Simulation summary

With transition-state theory on rev-vdW-DF2//r2SCAN+rVV10, we obtain for the reaction O-H* + Si(nPr)(OMe)3 → O-Si(nPr)(OMe)2* + MeOH (Si(nPr)(OMe)3 = trimethoxy(propyl)silane) on amorphous WO3 with 4.1 OH per nm² (a model of tungsten's native oxide) (1.46 nm² cell, gas at 10 Pa) (remark: not checked against measurements; an upper limit; one patch of a glass that a learned potential made) an Arrhenius activation energy for desorption of the gaseous product at 250 °C of 0.74 eV and a common logarithm of k<sub>des</sub> in s⁻¹ for the volatile product at 250 °C of 10.4.
Calculations on hafnium diffusion by exchange with a vacancy in cubic Cu in Fm-3m (on the Cu sublattice, in a pair with one Cu vacancy) with PBEsol on r2SCAN geometries (remark: not checked against measurements) yield a 3D migration barrier of 0.71 eV, an E<sub>saddle</sub>,max (solute hops) − E<sub>min</sub> (solute–vacancy pair) of 0.40 eV and an E<sub>b</sub>(solute–vacancy), with E<sub>b</sub> > 0 for attraction of 0.25 eV.
With r2SCAN+rVV10, we obtain for a C atom (bonded to H, C and 2 Co) of intact adsorbed dicobalt hexacarbonyl tert-butylacetylene on bare a-InGaZnO<sub>4</sub> (coverage 0.86 × 10¹⁴ cm⁻²) (remark: one small patch, and a learned potential made the glass) a d(C–H) of 1.08 Å, a C-C bond distance of 1.34 Å, a minimum bond distance r<sub>min</sub>(C–Co) of 1.94 Å, a largest bonded C–Co distance of 1.95 Å and a height z (z = 0 at the top heavy atom of the adsorbate-free surface) of 0.8 Å.
With harmonic transition-state theory on RPBE//rev-vdW-DF2, we obtain for the reaction Rh(C2H4)2(Cp)* → Rh(cyclo[CCHCHCHCH])(C2H4)2* + H* on Rh(111) precovered with 10.2 O per nm² (lateral cell area: 1.57 nm²) (remark: any barrier to entering the layer is left out; may be too fast, as any rise to the separated fragments isn't counted) a log10 of the unblocked reaction probability per gas-surface encounter at 300 °C (no blocking by the layer) of -16.4.
Calculations on a single Si adatom on bare TiN(111), ending in Ti with r2SCAN+rVV10 (remark: not checked against measurements; the program warned about an electronic state; the slab's magnetism may be an artefact) yield an atomic adsorption energy with respect to the isolated atom (negative means binding) of -5.315 eV.
With LAK, we obtain for cubic Cs<sub>2</sub>AgAuCl<sub>6</sub> in Fm-3m (at the r2SCAN equilibrium geometry) (remark: without dispersion, so weakly bound layers or chains may lie too far apart) a Sharvin conductance per unit area through the (001) plane of 0.176 ×10¹⁵ S/m², a Sharvin conductance per unit area through the (110) plane of 0.200 ×10¹⁵ S/m² and a Sharvin conductance per unit area through the (111) plane of 0.200 ×10¹⁵ S/m².
Calculations on scission of a ring bond in cyclo[CCCCHCHCH]*, yielding CCHCHCHCC*, on Ir(111) with r2SCAN+rVV10//rev-vdW-DF2 (remark: not checked against measurements) yield a reaction energy at infinite separation of the adsorbed species of -0.90 eV.
Calculations on the reaction [C6H6N]H* + HfCl4 → [C6H6N]HfCl3* + HCl at a full inhibitor layer of aniline (bound by aniline → aniline*; 1.8 per nm²) on pristine Pt(111) (1.67 nm² supercell, gas pressure 10 Pa) with transition-state theory on rev-vdW-DF2//r2SCAN+rVV10 (remark: not checked against measurements; no saddle was found; the products lie above the transition state; with estimated vibrations) yield a common logarithm of the net per-site reaction rate in s⁻¹ at 150 °C, competition from other reactions ignored of -7.4, a common logarithm of the net per-site reaction rate in s⁻¹ at 250 °C, competition from other reactions ignored of -5.4 and a common logarithm of the net per-site reaction rate in s⁻¹ at 350 °C, competition from other reactions ignored of -4.2.